MgCoIrSn (space group F-43m) by optB88-vdW => formation energy -0.16 eV/atom
W<sub>2</sub>AlInS<sub>8</sub> (space group C2/m), C2/m configuration, 100% heteroatomic pairs by SevenNet-0 (machine-learned potential) => formation energy -0.56 eV/atom
CaPt2ZnGe (space group P4/nmm) by PBEsol => formation energy -0.76 eV/atom
CdIn2SiO6 (space group R3) by PBEsol => formation energy -1.81 eV/atom
VWSiC<sub>3</sub> (space group P3m1) by PET-MAD-S 1.6 (machine-learned potential) => formation energy 0.12 eV/atom
NpSi3 (space group P4/mmm) by LDA => formation energy -0.25 eV/atom
PdPt<sub>2</sub>Ni<sub>4</sub> (space group C2/m) by PET-OMat-S (machine-learned potential) => formation energy -0.02 eV/atom
TaPtGe (space group P2<sub>1</sub>/m) by r²SCAN => formation energy -0.38 eV/atom
ZrNi<sub>6</sub>Zn (space group P-6m2) by PBEsol => formation energy -0.24 eV/atom
Ti<sub>6</sub>AlInN<sub>2</sub> (space group P4/mmm) by PET-OMAD-S (machine-learned potential) => formation energy -1.04 eV/atom
Ag<sub>2</sub>HfCl<sub>6</sub> (space group R-3) by HSE06+D3(BJ) => formation energy -1.40 eV/atom
Pt<sub>3</sub>AuSi<sub>6</sub> (space group R-3m) by BEEF-vdW => formation energy -0.27 eV/atom
Mg<sub>5</sub>HgS<sub>4</sub>Se<sub>2</sub> (space group P3m1) by PBEsol => formation energy -1.14 eV/atom
SrAuP (space group P-6m2) by r²SCAN => formation energy -1.05 eV/atom
BaY<sub>2</sub>O<sub>2</sub> (space group I4/mmm) by LDA => formation energy -2.59 eV/atom
Mg<sub>5</sub>HgS<sub>4</sub>Te<sub>2</sub> (space group P3m1) by MACE-MPA-0+D3(BJ) (machine-learned potential) => formation energy -1.01 eV/atom